First-principles data

Q: What does r²SCAN + SOC give for CaMn3N3 (calcium manganese nitride) (P21/m)?
A: The magnetocrystalline anisotropy constant is 0.17 MJ/m³ and the magnetocrystalline energy is 0.029 meV per magnetic atom.

Q: What does r²SCAN + SOC give for MnCu3Au4 (Pmma)?
A: The magnetocrystalline anisotropy constant is 0.64 MJ/m³, the magnetocrystalline energy is 0.48 meV per magnetic atom and the anisotropy field B_a is 3.8 T.

Task: estimate the r²SCAN + SOC result for TlMnF4 (thallium manganese fluoride) (C2/c).
Answer: magnetocrystalline anisotropy constant 0.29 MJ/m³, magnetocrystalline energy 0.16 meV per magnetic atom, anisotropy field B_a 1.4 T, magnetic hardness parameter κ 1.17 and theoretical limit of the magnetic energy product (BH)_max 53 kJ/m³

Task: estimate the r²SCAN + SOC result for Sc3VNi12 intermetallic (P4/mmm).
Answer: magnetocrystalline anisotropy constant 0.045 MJ/m³ and magnetocrystalline energy 0.011 meV per magnetic atom

Task: estimate the r²SCAN + SOC result for MoOF (P3m1).
Answer: magnetocrystalline anisotropy constant 7.35 MJ/m³ and magnetocrystalline energy 1.7 meV per magnetic atom

Task: estimate the r²SCAN + SOC result for MnFe14Ir (Cmmm).
Answer: magnetocrystalline anisotropy constant 0.23 MJ/m³ and magnetocrystalline energy 0.018 meV per magnetic atom

Q: What does r²SCAN + SOC give for NiRh3Pt4 intermetallic (I4/mmm)?
A: The magnetocrystalline anisotropy constant is 2.16 MJ/m³, the magnetocrystalline energy is 0.51 meV per magnetic atom, the anisotropy field B_a is 11 T, the magnetic hardness parameter κ is 3.23 and the theoretical limit of the magnetic energy product (BH)_max is 52 kJ/m³.

Task: estimate the r²SCAN + SOC result for Mg2Sc3VS8 (magnesium scandium vanadium sulfide) (R-3m).
Answer: magnetocrystalline anisotropy constant 0.0025 MJ/m³

Q: What does r²SCAN + SOC give for CaMnO2 (calcium manganese oxide) (Pmmn)?
A: The magnetocrystalline anisotropy constant is 0.029 MJ/m³ and the magnetocrystalline energy is 0.0089 meV per magnetic atom.

Task: estimate the r²SCAN + SOC result for Ti4Fe3Ni intermetallic (Pmmm).
Answer: magnetocrystalline anisotropy constant 0.064 MJ/m³ and magnetocrystalline energy 0.014 meV per magnetic atom

Task: estimate the r²SCAN + SOC result for VFeRuIr (Pmmm).
Answer: magnetocrystalline anisotropy constant 2.13 MJ/m³ and magnetocrystalline energy 0.70 meV per magnetic atom

Task: estimate the r²SCAN + SOC result for TiFeAs (P-62m).
Answer: magnetocrystalline anisotropy constant -0.23 MJ/m³ and magnetocrystalline energy -0.061 meV per magnetic atom

Task: estimate the r²SCAN + SOC result for Cr2AlC (chromium aluminum carbide) (R-3m).
Answer: magnetocrystalline anisotropy constant -0.15 MJ/m³ and magnetocrystalline energy -0.023 meV per magnetic atom

Task: estimate the r²SCAN + SOC result for MnGe2Br6 (C2/m).
Answer: magnetocrystalline anisotropy constant 0.025 MJ/m³

Task: estimate the r²SCAN + SOC result for Nb3WFe8 intermetallic (P3m1).
Answer: magnetocrystalline anisotropy constant 0.17 MJ/m³ and magnetocrystalline energy 0.021 meV per magnetic atom

Q: What does r²SCAN + SOC give for Sc2CoSi2 (scandium cobalt silicide) (Pbam)?
A: The magnetocrystalline anisotropy constant is 0.15 MJ/m³ and the magnetocrystalline energy is 0.076 meV per magnetic atom.

Task: estimate the r²SCAN + SOC result for MnTeSe4 (C2/m).
Answer: magnetocrystalline anisotropy constant 0.65 MJ/m³, magnetocrystalline energy 0.59 meV per magnetic atom, anisotropy field B_a 6.7 T, magnetic hardness parameter κ 3.72 and theoretical limit of the magnetic energy product (BH)_max 12 kJ/m³

Q: What does r²SCAN + SOC give for Ba2NiRhSi2 (barium nickel rhodium silicide) (P-4m2)?
A: The magnetocrystalline anisotropy constant is -0.010 MJ/m³ and the magnetocrystalline energy is -0.010 meV per magnetic atom.

Task: estimate the r²SCAN + SOC result for Zr3Co8Al (R3m).
Answer: magnetocrystalline anisotropy constant 0.092 MJ/m³, magnetocrystalline energy 0.012 meV per magnetic atom, anisotropy field B_a 0.36 T, magnetic hardness parameter κ 0.53 and theoretical limit of the magnetic energy product (BH)_max 81 kJ/m³

Q: What does r²SCAN + SOC give for LaCoZn2Ga intermetallic (P4/mmm)?
A: The magnetocrystalline anisotropy constant is -0.050 MJ/m³ and the magnetocrystalline energy is -0.030 meV per magnetic atom.

Q: What does r²SCAN + SOC give for MnCuAsS4 (Imma)?
A: The magnetocrystalline anisotropy constant is 0.016 MJ/m³, the magnetocrystalline energy is 0.012 meV per magnetic atom, the anisotropy field B_a is 0.14 T, the magnetic hardness parameter κ is 0.50 and the theoretical limit of the magnetic energy product (BH)_max is 15 kJ/m³.

Q: What does r²SCAN + SOC give for HfFe4Zn8 intermetallic (I4/mmm)?
A: The magnetocrystalline anisotropy constant is 0.36 MJ/m³ and the magnetocrystalline energy is 0.10 meV per magnetic atom.

Task: estimate the r²SCAN + SOC result for Fe5Pt intermetallic (Cmmm).
Answer: magnetocrystalline anisotropy constant 0.98 MJ/m³, magnetocrystalline energy 0.092 meV per magnetic atom, anisotropy field B_a 1.1 T, magnetic hardness parameter κ 0.49 and theoretical limit of the magnetic energy product (BH)_max 1025 kJ/m³

Q: What does r²SCAN + SOC give for HfNi9Ga2 intermetallic (P4/mmm)?
A: The magnetocrystalline anisotropy constant is -0.10 MJ/m³ and the magnetocrystalline energy is -0.023 meV per magnetic atom.